{"formula": "Co4Zn(110) surface", "sg": "I4/m, no. 87", "case": "3.9 Å thick", "xc": "PBEsol+DMFT", "largest local d moment surviving at long times in the paramagnet [Bohr magnetons]": 1.457, "maximum instantaneous local moment of a d shell [Bohr magnetons]": 1.788, "m*/m_band": 4.281}
{"formula": "Ir3Co5", "sg": "I4/mmm, no. 139", "case": "Cu at the Co position (CuCo) (next to 8 Co and 4 Ir), site fraction 1/20", "xc": "PBEsol+DMFT", "largest local d moment surviving at long times in the paramagnet [Bohr magnetons]": 0.877, "maximum instantaneous local moment of a d shell [Bohr magnetons]": 1.684}
{"formula": "NbPt6In", "sg": "P4/mmm, no. 123", "case": "Sc at the Nb position (ScNb), site fraction 1/4", "xc": "PBEsol+DMFT", "largest local d moment surviving at long times in the paramagnet [Bohr magnetons]": 0.036, "maximum instantaneous local moment of a d shell [Bohr magnetons]": 1.691}
{"formula": "Mg5MnS6", "sg": "C2/m", "xc": "PBEsol+DMFT", "largest local d moment surviving at long times in the paramagnet [Bohr magnetons]": 4.796, "maximum instantaneous local moment of a d shell [Bohr magnetons]": 4.817}
{"formula": "Ti3MnPd4", "sg": "P4/mmm, no. 123", "xc": "PBEsol+DMFT", "largest local d moment surviving at long times in the paramagnet [Bohr magnetons]": 0.291, "maximum instantaneous local moment of a d shell [Bohr magnetons]": 1.887, "m*/m_band": 1.184}
{"formula": "Mn4CuS8(001) surface", "sg": "F-43m, no. 216", "case": "9.2 Å thick", "xc": "PBEsol+DMFT", "remark": "not the ground state", "largest local d moment surviving at long times in the paramagnet [Bohr magnetons]": 3.385, "maximum instantaneous local moment of a d shell [Bohr magnetons]": 3.587}
{"formula": "Mn2AlCoC4", "sg": "C2, no. 5", "xc": "PBEsol+DMFT", "largest local d moment surviving at long times in the paramagnet [Bohr magnetons]": 0.449, "maximum instantaneous local moment of a d shell [Bohr magnetons]": 1.923, "m*/m_band": 1.387}
{"formula": "Mo3B4", "sg": "Immm, no. 71", "xc": "PBEsol+DMFT", "largest local d moment surviving at long times in the paramagnet [Bohr magnetons]": 0.075, "maximum instantaneous local moment of a d shell [Bohr magnetons]": 1.722, "m*/m_band": 1.089}
{"formula": "SrCuO2", "sg": "Cmmm, no. 65", "xc": "PBEsol+DMFT", "largest local d moment surviving at long times in the paramagnet [Bohr magnetons]": 0.163, "maximum instantaneous local moment of a d shell [Bohr magnetons]": 0.748, "m*/m_band": 1.585}
{"formula": "LaNiSiN", "sg": "P4/nmm, no. 129", "case": "C at the N position (CN), site fraction 1/8", "xc": "PBEsol+DMFT", "largest local d moment surviving at long times in the paramagnet [Bohr magnetons]": 0.066, "maximum instantaneous local moment of a d shell [Bohr magnetons]": 0.991}
{"formula": "Co5Ni2", "sg": "C2/m", "xc": "PBEsol+DMFT", "largest local d moment surviving at long times in the paramagnet [Bohr magnetons]": 0.951, "maximum instantaneous local moment of a d shell [Bohr magnetons]": 1.661, "m*/m_band": 2.479}
{"formula": "L12 PtNi3", "sg": "Pm-3m", "case": "(111) surface, 4.2 Å film", "xc": "PBEsol+DMFT", "largest local d moment surviving at long times in the paramagnet [Bohr magnetons]": 0.608, "maximum instantaneous local moment of a d shell [Bohr magnetons]": 1.061, "m*/m_band": 3.188}
{"formula": "spinel Sc2MnS4", "case": "neutral S vacancy (VS), 28-atom host supercell", "xc": "PBEsol+DMFT", "remark": "not the ground state", "largest local d moment surviving at long times in the paramagnet [Bohr magnetons]": 4.769, "maximum instantaneous local moment of a d shell [Bohr magnetons]": 4.794}
{"formula": "Ti3C2Si MAX phase", "xc": "PBEsol+DMFT", "largest local d moment surviving at long times in the paramagnet [Bohr magnetons]": 0.051, "maximum instantaneous local moment of a d shell [Bohr magnetons]": 1.545}
{"formula": "LaV6Sn6", "sg": "P6/mmm, no. 191", "xc": "PBEsol+DMFT", "largest local d moment surviving at long times in the paramagnet [Bohr magnetons]": 0.329, "maximum instantaneous local moment of a d shell [Bohr magnetons]": 1.980}
{"formula": "Y7Ni2Te2", "sg": "Imm2", "xc": "PBEsol+DMFT", "largest local d moment surviving at long times in the paramagnet [Bohr magnetons]": 0.030, "maximum instantaneous local moment of a d shell [Bohr magnetons]": 1.034, "m*/m_band": 1.029}
{"formula": "Fe2Cu4AlIn7", "sg": "C2", "xc": "PBEsol+DMFT", "largest local d moment surviving at long times in the paramagnet [Bohr magnetons]": 1.636, "maximum instantaneous local moment of a d shell [Bohr magnetons]": 2.149, "m*/m_band": 3.703}
{"formula": "Pd6CuAs", "sg": "I4/mmm", "xc": "PBEsol+DMFT", "largest local d moment surviving at long times in the paramagnet [Bohr magnetons]": 0.041, "maximum instantaneous local moment of a d shell [Bohr magnetons]": 0.703, "m*/m_band": 1.071}
{"formula": "IrCo6Ni", "sg": "P-6m2, no. 187", "case": "neutral H in an interstitial position (H_i), 24-atom host supercell", "xc": "PBEsol+DMFT", "largest local d moment surviving at long times in the paramagnet [Bohr magnetons]": 0.683, "maximum instantaneous local moment of a d shell [Bohr magnetons]": 1.595}
{"formula": "TaMn2Ge", "sg": "P4/mmm, no. 123", "case": "Pb at the Ta position (PbTa), site fraction 1/8", "xc": "PBEsol+DMFT", "largest local d moment surviving at long times in the paramagnet [Bohr magnetons]": 0.700, "maximum instantaneous local moment of a d shell [Bohr magnetons]": 1.999}
{"formula": "FeF2(100) surface", "sg": "C2/m, no. 12", "case": "7.7 Å thick", "xc": "PBEsol+DMFT", "remark": "not the ground state", "largest local d moment surviving at long times in the paramagnet [Bohr magnetons]": 3.921, "maximum instantaneous local moment of a d shell [Bohr magnetons]": 3.932}
{"formula": "TiWN(110) surface", "sg": "I41md, no. 109", "case": "4.5 Å thick", "xc": "PBEsol+DMFT", "largest local d moment surviving at long times in the paramagnet [Bohr magnetons]": 0.106, "maximum instantaneous local moment of a d shell [Bohr magnetons]": 1.506, "m*/m_band": 1.069}
{"formula": "Co2PdSi2", "sg": "P4/mbm, no. 127", "xc": "PBEsol+DMFT", "largest local d moment surviving at long times in the paramagnet [Bohr magnetons]": 0.131, "maximum instantaneous local moment of a d shell [Bohr magnetons]": 1.326, "m*/m_band": 1.280}
{"formula": "Sc2FeC2", "sg": "C2/m", "xc": "PBEsol+DMFT", "largest local d moment surviving at long times in the paramagnet [Bohr magnetons]": 0.522, "maximum instantaneous local moment of a d shell [Bohr magnetons]": 1.789}
{"formula": "FeCoP4", "sg": "P2/m", "xc": "PBEsol+DMFT", "largest local d moment surviving at long times in the paramagnet [Bohr magnetons]": 0.322, "maximum instantaneous local moment of a d shell [Bohr magnetons]": 1.588}
{"formula": "RuPdGa2", "sg": "Fm-3m, no. 225", "case": "Au at the Ru position (AuRu), site fraction 1/8", "xc": "PBEsol+DMFT", "largest local d moment surviving at long times in the paramagnet [Bohr magnetons]": 0.169, "maximum instantaneous local moment of a d shell [Bohr magnetons]": 1.455}
{"formula": "Fe2Pd5", "sg": "C2/c, no. 15", "xc": "PBEsol+DMFT", "largest local d moment surviving at long times in the paramagnet [Bohr magnetons]": 2.940, "maximum instantaneous local moment of a d shell [Bohr magnetons]": 3.055}
{"formula": "Ba3Fe2SnO9", "sg": "P4/mmm, no. 123", "case": "neutral O vacancy (VO) (site 4 of 4), 30-atom host supercell", "xc": "PBEsol+DMFT", "largest local d moment surviving at long times in the paramagnet [Bohr magnetons]": 4.594, "maximum instantaneous local moment of a d shell [Bohr magnetons]": 4.636}
{"formula": "ZrTiPd", "sg": "P4/nmm, no. 129", "case": "W at the Zr position (WZr), site fraction 1/8", "xc": "PBEsol+DMFT", "largest local d moment surviving at long times in the paramagnet [Bohr magnetons]": 0.138, "maximum instantaneous local moment of a d shell [Bohr magnetons]": 1.661}
{"formula": "BaCa3Sr2Fe2O12", "sg": "P-4", "xc": "PBEsol+DMFT", "largest local d moment surviving at long times in the paramagnet [Bohr magnetons]": 2.662, "maximum instantaneous local moment of a d shell [Bohr magnetons]": 2.985}
{"formula": "NiSi2", "sg": "Fm-3m, no. 225", "xc": "PBEsol+DMFT", "largest local d moment surviving at long times in the paramagnet [Bohr magnetons]": 0.024, "maximum instantaneous local moment of a d shell [Bohr magnetons]": 0.975}
{"formula": "MoGeO4(110) surface", "sg": "I41md, no. 109", "case": "6.8 Å thick", "xc": "PBEsol+DMFT", "largest local d moment surviving at long times in the paramagnet [Bohr magnetons]": 0.209, "maximum instantaneous local moment of a d shell [Bohr magnetons]": 1.582}